At the r²SCAN level, Fr₂TeCl₆ [Fm3̄m] (+1.6% (110) biaxial strain) shows a lowest photon energy hν with α ≥ 10 μm⁻¹ of 3.205 eV, a reflectance (589 nm) of 12.67 %, an index of refraction n for 589 nm light of 2.105, an imaginary part of the refractive index at 589 nm of 0.000, an index of refraction n for 193 nm light of 0.265 and an imaginary part of the refractive index at 193 nm of 0.166.

According to r2SCAN+rVV10, H₂Ca₂O₃ [P3̄m1] (ε_[112̄0] = -1.6%, uniaxial) has a lowest photon energy hν with α ≥ 10 μm⁻¹ of 5.606 eV, a reflectance (589 nm) of 7.200 %, an index of refraction n for 589 nm light of 1.734, an imaginary part of the refractive index at 589 nm of 0.000, an index of refraction n for 193 nm light of 1.897 and an imaginary part of the refractive index at 193 nm of 0.463.